[LAK on r²SCAN geometries] amorphous multicomponent oxide with In, Ga and Zn cations in a mole ratio of 2:1:3, Zn atom (bonded to 4 O at 1.90 to 2.04 Å), quenched structure 3, no defects (remark: such values missed their lab check; a learned potential made the glass): quadrupole coupling C_Q of ⁶⁷Zn = 22.9 MHz
[r²SCAN+rVV10] a free-standing (110) film of 8 cation layers cut from cubic (fluorite, Fm-3m) CeO2, with 2 HCl taken up on each face per 42 Å² cell (remark: not checked against measurements; sensitive to the arrangement of H): effective coordination number in cation layer 7 (counted from the face with the higher vacuum level) = 7.7, effective coordination number in cation layer 8 (counted from the face with the higher vacuum level) = 6.6
[transition-state theory on HSE06-D3(BJ)//r²SCAN+rVV10] HfOF2 in the amorphous phase, ligand transfer F* + Sn(acac)2 → acac* + SnF(acac), which hands acac to a top Hf atom (originally bonded to 6 F), surface unit cell of 1.39 nm² (remark: r2SCAN+rVV10 missed its lab check on barriers; a lower path may exist; one site of one small amorphous model; the products lie above the transition state): log10 of the rate constant of crossing the barrier in s⁻¹ (from the adsorbed state, 150 °C) = 10.3, log10 of the rate constant of crossing the barrier in s⁻¹ (from the adsorbed state, 250 °C) = 10.7, log10 of the rate constant of crossing the barrier in s⁻¹ (from the adsorbed state, 350 °C) = 11.0
[HSE06 ΔSCF] Al2O3-on-germanium system with (001) substrate orientation, Al atom (bonded to 5 O at 1.79 to 1.98 Å; 3.4 Å from the defect's centre; 2.9 Å into the amorphous Al2O3 from the interface) at a Ge dangling bond (backed by three Ge) (charge +1; 0.3 Å into the Ge from the interface) in a stack (remark: atoms' shifts narrowly missed their lab check; one small model of the interface; includes a wider rearrangement of the stack; the frozen core made Al's shifts 12% off in test molecules): core-level Al 2p binding-energy shift (relative to the mean line inside the amorphous Al2O3 without the defect) = 0.57 eV
[binary-encounter-Bethe (BEB) theory on G0W0 levels//ωB97X-D3(BJ)] gaseous WMe4, name: tetramethyltungsten (remark: not checked against measurements): total electron-impact ionization cross section at 8 eV = 0.274 Å², total electron-impact ionization cross section at 10 eV = 0.776 Å², total electron-impact ionization cross section at 12 eV = 1.95 Å², total electron-impact ionization cross section at 15 eV = 4.50 Å², total electron-impact ionization cross section at 20 eV = 9.40 Å², total electron-impact ionization cross section at 30 eV = 15.7 Å²
[r²SCAN with HSE06 band edges] alpha-aluminum trifluoride in R3̄c, no. 167, bismuth on the aluminum site, chemical potentials referenced to the elemental phases (remark: not checked against measurements): formation energy with Fermi level in mid gap = 7.28 eV, most stable charge with Fermi level in mid gap = 0.00 e
[TASK on r²SCAN geometries] InP (F-43m) at a substitutional Ti doping level of 6.1×10²⁰ cm⁻³ (In-site dopant fraction x = 3.12%), periodic charge-neutral dopants, lattice of the undoped crystal from vdW-corrected r2SCAN (rVV10), site point group -42m, no spin-orbit coupling (remark: not checked against measurements; another form is close in energy, and other methods may prefer it): calculated mean energy of the lowest majority-spin impurity band in the gap (above the valence band edge) = 0.82 eV, calculated bottom of the lowest majority-spin impurity band in the gap (above the valence band edge) = 0.80 eV, calculated top of the lowest majority-spin impurity band in the gap (above the valence band edge) = 0.87 eV, filling of the lowest majority-spin impurity band in the gap = 100 %, share on Ti of the lowest majority-spin impurity band in the gap = 78 %, share on Ti's neighbors of the lowest majority-spin impurity band in the gap = 5 %
[LAK on r²SCAN geometries] amorphous In-Ga-Zn oxide (In:Ga:Zn = 5:1:6), O atom (bonded to 2 In and 2 Zn; to 1 In and 3 Zn without the defect; 2.29 Å from the defect) at an O vacancy with one H 2.7 Å away (charge -1; as H on metal; the missing O was bonded to 1 In and 3 Zn; the metals nearest to the vacant site are Zn at 1.6 Å, Zn at 1.8 Å, In at 2.0 Å, Zn at 2.2 Å and Zn at 3.1 Å) (remark: such values missed their lab check; a learned potential made the glass; it may ionize in a larger cell; metals trap two of the electrons, and in HSE06 such forms are almost never as stable as charge +1): quadrupole coupling C_Q of ¹⁷O = 2.99 MHz
[PBEsol on r²SCAN geometries] single Fe atom inserted into an amorphous SiCN:H network with 39 at.% H, charge state q = 0, lowest-energy site per supercell, averaged over supercells (remark: not checked against measurements; the glass is a bond-switching model): solution energy (against bulk Fe) = 2.87 eV, solution energy (against a free Fe atom) = -2.79 eV
[r²SCAN+rVV10] Si0.5Ge0.5(100) bearing OH at the Si end and H at the Ge end of each dimer, zigzagging along the dimer row, band of the O-H stretch of OH bonded to Si (3 modes per cell) at the reacting site before the step O-H* + HfCl4 → O-HfCl3* + HCl, 1.2 nm² supercell (remark: one random arrangement of the alloy): mean length of the stretching bonds = 0.962 Å, Cartesian force constant between the bond's two atoms (along the bond) = 49.6 eV/Å²
[PBEsol on r²SCAN geometries] Ca_i in amorphous ZrO2, charge state +2, averaged over cells (remark: not checked against measurements; a learned potential made the glass; a lower path may be missing): barrier to migrate 10 Å from its lowest site = 3.71 eV
[r²SCAN+rVV10] Mg,Mo co-doped antipolar orthorhombic Pbca ZrO2 with 6.25% Mg and 6.25% Mo on the cation sites, zero pressure, one Zr28Mg2Mo2O64 SQS (remark: not checked against measurements): shortest edge of the pseudocubic cell = 5.008 Å, middle edge of the pseudocubic cell = 5.070 Å, longest edge of the pseudocubic cell = 5.236 Å
[HSE06-D3(BJ)//r²SCAN+rVV10] Ge(001)-(2×1) with no spectator adsorbates around the reaction site, reaction C3H7* → H* + C3H6(g) (β-hydride elimination; the group's β H atom goes to a surface Ge atom that is two bonds from its site) at the two atoms of one dimer (Ge-C3H7 and Ge-H), surface cell area 2.56 nm² (remark: not checked against measurements): activation barrier = 1.81 eV, reverse barrier (from the adsorbed products) = 0.62 eV, overall barrier (largest rise from any state to a later one, desorption included) = 2.03 eV
[r2SCAN] amorphous In-Ga-Zn oxide (In:Ga:Zn = 1:3:6), O atom (bonded to 1 Ga and 3 Zn; 3.58 Å from the defect) at interstitial H (charge +1; as a hydroxyl; nearest metals Zn at 2.5 Å, Ga at 2.7 Å, In at 2.8 Å, Zn at 3.0 Å and Zn at 3.1 Å) (remark: such values missed their lab check; a learned potential made the glass; the sign means little, as η is near 1): quadrupole coupling C_Q of ¹⁷O = -2.79 MHz, field-gradient asymmetry η = 0.97
[r²SCAN+rVV10//rev-vdW-DF2] reaction SiCl2F2* → SiCl2F* + F* on Si-terminated ZrSi2(021) (axes c < a < b) (remark: not checked against measurements): reaction energy (each species adsorbed separately) = -1.01 eV
[ωB97M-V/SMD//B3LYP-D4] aqueous cleavage of the Ge-F bond of Ge(OH)3-F by F⁻, associative attack at 1 molar etchant, with 3 more water molecules included explicitly (remark: this method missed its lab check): electronic energy of the reactant complex relative to the separated reactants = -65.6 kJ/mol, electronic energy of the first transition state relative to the separated reactants (Ge-F forms) = -57.5 kJ/mol, electronic energy of the intermediate relative to the separated reactants (adduct) = -101.3 kJ/mol, electronic energy of the second transition state relative to the separated reactants (Ge-F breaks) = -59.4 kJ/mol, electronic energy of the product complex relative to the separated reactants = -65.3 kJ/mol
[ωB97M-V//ωB97X-D3(BJ)] pre-reactive complex for the protonolysis reaction SiF4 + HN(CH3)2 → SiF3N(CH3)2 + HF in the gas phase, multiplicity = 1 (remark: not checked against measurements): enthalpy at 298 K relative to the separated reactants = -56.4 kJ/mol
[harmonic transition-state theory on RPBE//rev-vdW-DF2] reaction SiH3CH3* → CH3* + SiH3* on Si-terminated NbSi2(10-12) precovered with 7.8 CH3 per nm², 1.53 nm² surface supercell (remark: the surface itself rearranges; the layer rearranges into a higher form than its reference, and a lower one may exist; the barrier may be far too high, as the path may not begin at the reactant's lowest pose; may include a further rebuilding of the surface; only an estimate, as no saddle converged): log10 of the backward rate constant in s⁻¹ (300 °C, per site at unit coverages) = 2.8
[PBEsol] α-cristobalite SiO2(101) with 4.9 single silanols per nm², band of the symmetric C-H stretch of CH3 bonded to Si (3 modes per cell) at the reacting site before the step O-SiMe3* + ZnEt2 → O-ZnEt* + SiMe3Et (earlier: SiMe3(NMe2) binds at O-H and loses NMe2 as HNMe2), 1.6 nm² cell: mean length of the stretching bonds = 1.104 Å
[HSE06 ΔSCF on r²SCAN geometries] non-crystalline Ga-Zn oxide of metal composition Ga:Zn = 1:2, Zn atom (neighbours O at 1.91, 1.93, 2.03 and 2.04 Å; nearest metal Zn at 2.92 Å), quenched structure 3, no defects (remark: not checked against measurements; a learned potential made the glass): core-level Zn 2p binding-energy shift (relative to its element's mean in the defect-free film) = 0.04 eV
[HSE06] O-deficient site (V_O) with 2 H added, close to the a-Al2O3/a-SiO2 interface, distance from interface 1 into the amorphous Al2O3: 2.6 Å (remark: one site in one model; the passivant doesn't stay bonded at the defect; this method missed its lab check): isotropic Al-27 hyperfine coupling of the atom with the most spin (charge state +3) = 1246.4 MHz
[optB86b-vdW] 3-layer stack of α-In2Se3-type Ga2Se3 (fourfold side up) in AcBbA BaCcB CbAaC stacking, stacking listed bottom to top, anions in uppercase (remark: not checked against measurements; rough, as the gap is nearly or fully closed; sensitive to the choice of valence shells): spacing between the facing atomic planes of layers 1 and 2 (from the bottom) = 3.196 Å, spacing between the facing atomic planes of layers 2 and 3 (from the bottom) = 3.189 Å
[a mean-field microkinetic model on rev-vdW-DF2 (worse than guessing on published processes)] thermal ALD of Ni on Ni(111) from Ni(tmeda)Cl2, then HI, then H2, doses: 10 Pa for 2 s then 100 Pa for 10 s then 100 Pa for 10 s, with 5 s purges, tmeda: tetramethylethylenediamine (remark: this model missed its lab check; the model has no sink for the precursor's carbon, so any that stays limits growth; by-products leave only because the model's crowding weakens their binding; self-limited growth): net Ni growth per cycle (200 °C) = 0.96 atoms/nm², net Ni growth per cycle (300 °C) = 2.9 atoms/nm², net Ni growth per cycle (400 °C) = 0.86 atoms/nm²
[r²SCAN+rVV10] one Cr adatom on the clean monoclinic ZrO2(-111) surface (remark: this method missed its lab check on barriers; assumes that the spin changes freely along the path): hopping diffusion barrier in the easiest direction = 0.685 eV